First-principles data

Calculations on orthorhombic Al4AsP2Sb (space group Amm2, No. 38) with GGA-PBE (remark: doubtful) yield an average electronic part of the relative permittivity of 9.541 and a mean long-wavelength refractive index of 3.089.
Calculations on SnSi4C5 (space group I-4m2) (+1.8% shear strain between [100] and [001]) with GGA-PBE (remark: doubtful) yield an average electronic part of the relative permittivity of 7.607 and a mean long-wavelength refractive index of 2.758.
Calculations on wurtzite magnesium telluride (-0.5% biaxial strain in the (0001) plane) with GGA-PBEsol yield an average electronic part of the relative permittivity of 5.567, a mean long-wavelength refractive index of 2.360 and an optical birefringence (extraordinary minus ordinary) of 0.027.
As measured, unstrained RbCl (Fm-3m) has an electronic permittivity of 2.18 (square of refractive index) and a refractive index of 1.494 (at 589 nm). Calculations on cubic rubidium chloride (space group Fm-3m, No. 225) (on the lattice of KCl) with PBE+D3 yield an average electronic part of the relative permittivity of 2.524, a mean long-wavelength refractive index of 1.589 and an optical birefringence (extraordinary minus ordinary) of 0.000.
When ZnO (P63mc) is measured, the electronic permittivity is 3.75 (wurtzite). With GGA-PBE, we obtain for zinc oxide (remark: doubtful) an average electronic part of the relative permittivity of 5.104.
Calculations on orthorhombic GeO6Zr2 (space group C222, No. 21) with GGA-PBE yield an average electronic part of the relative permittivity of 2.759 and a mean long-wavelength refractive index of 1.661.
As measured, HfSiO4 (phase not stated) at ambient pressure has an electronic permittivity of 3.8. Calculations on orthorhombic hafnium silicate (space group Cmmm, No. 65) (at 4.5 GPa) with GGA-PBE yield an average electronic part of the relative permittivity of 4.181.
With GGA-PBE, we obtain for monoclinic CdHgS4Zn2 (space group Cm, No. 8) (remark: doubtful) an average electronic part of the relative permittivity of 6.960 and a mean long-wavelength refractive index of 2.638.
In the lab, unstrained ZnTe (sphalerite, F-43m) shows an electronic permittivity of 7.28. With PBE+D3(BJ), we obtain for ZnTe (space group F-43m) (+1% biaxial strain in the (001) plane) (remark: doubtful) an average electronic part of the relative permittivity of 8.903.
With GGA-PBEsol, we obtain for TiSiO4 (space group F-43m) an average electronic part of the relative permittivity of 2.611, a mean long-wavelength refractive index of 1.616 and an optical birefringence (extraordinary minus ordinary) of 0.000.
Calculations on trigonal C2SiTi (space group P3m1, No. 156) (+0.5% uniaxial strain along [0001]) with GGA-PBEsol (remark: doubtful) yield an average electronic part of the relative permittivity of 14.14.
Calculations on monoclinic GaIMgSe2 (space group P2/m, No. 10) with GGA-PBEsol (remark: doubtful) yield an average electronic part of the relative permittivity of 8.163 and a mean long-wavelength refractive index of 2.857.
In experiments on KI (B1, Fm-3m), the refractive index is 1.6666 (at 589 nm). In experiments on KI (NaCl structure, Fm-3m), the electronic permittivity is 2.69 (square of refractive index). Calculations on KI (space group Pm-3m) with GGA-PBE yield an average electronic part of the relative permittivity of 3.217, a mean long-wavelength refractive index of 1.794 and an optical birefringence (extraordinary minus ordinary) of 0.000.
Calculations on trigonal ClPZr (space group P3m1, No. 156) with LDA yield an average electronic part of the relative permittivity of 10.38, a mean long-wavelength refractive index of 3.221 and a min. optical phonon freq. at Γ (imag. as negative) of 143.7 cm^-1.
Calculations on tetragonal B2Te5 (space group I4/m, No. 87) with GGA-PBEsol (remark: doubtful) yield an average electronic part of the relative permittivity of 18.10 and a mean long-wavelength refractive index of 4.254.
Calculations on TiSi2O6 (space group C2) (+2% biaxial strain in the (100) plane) with GGA-PBE yield an average electronic part of the relative permittivity of 2.812 and a mean long-wavelength refractive index of 1.677.
Measurements on GaN (F-43m) find an electronic permittivity of 5.35 (zinc blende, single crystal, 300 K) and a refractive index of 2.5 (zincblende, at 413 nm). Calculations on zinc-blende gallium nitride with PBE+D3 yield an average electronic part of the relative permittivity of 5.981, a mean long-wavelength refractive index of 2.446 and an optical birefringence (extraordinary minus ordinary) of 0.000.
In experiments on CsCl (Fm-3m), the refractive index is 1.534 (B1, at 589 nm, high-temperature form). In experiments on CsCl (Pm-3m), the electronic permittivity is 2.62. With LDA, we obtain for rock-salt cesium chloride (space group Fm-3m, No. 225) an average electronic part of the relative permittivity of 2.637, a mean long-wavelength refractive index of 1.624 and an optical birefringence (extraordinary minus ordinary) of 0.000.
With GGA-PBEsol, we obtain for tetragonal Ag2Br4Cl2Sn (space group I4/mmm, No. 139) (remark: doubtful) an average electronic part of the relative permittivity of 5.604 and a mean long-wavelength refractive index of 2.367.
Calculations on rhombohedral cesium germanium tribromide (space group R3m, No. 160) (+1% biaxial strain in the (0001) plane) with GGA-PBE (remark: doubtful) yield an average electronic part of the relative permittivity of 4.008 and a mean long-wavelength refractive index of 2.002.
When unstrained AlN (P63mc) is measured, the electronic permittivity is 4.6 and the refractive index is 2.15 (at 413.3 nm). Calculations on rock-salt aluminum nitride (+2% biaxial strain in the (111) plane, other dimensions held) with GGA-PBE yield an average electronic part of the relative permittivity of 5.194, a mean long-wavelength refractive index of 2.279 and an optical birefringence (extraordinary minus ordinary) of -0.027.
Calculations on trigonal Al2AsInP2 (space group P3m1, No. 156) (+2.25% shear strain between [1-100] and [11-20]) with GGA-PBE (remark: doubtful) yield an average electronic part of the relative permittivity of 9.847 and a mean long-wavelength refractive index of 3.138.
As measured, KCl (Fm-3m) has an electronic permittivity of 2.13 (rock-salt, square of optical refractive index) and a refractive index of 1.5 (at 10600 nm, 298 K). Calculations on potassium chloride with PBE+D3(BJ) yield an average electronic part of the relative permittivity of 2.345, a mean long-wavelength refractive index of 1.532 and an optical birefringence (extraordinary minus ordinary) of 0.000.
With GGA-PBE, we obtain for rhombohedral CdGaInO4 (space group R3m, No. 160) (on the lattice of InGaZnO4) (remark: doubtful) an average electronic part of the relative permittivity of 4.768 and a mean long-wavelength refractive index of 2.184.